Q: What does r²SCAN give for AlIn3Pt2Sc2 (space group Cm)?
A: The ρ × λ (worst axis) is 32.6 ×10⁻¹⁶ Ω m².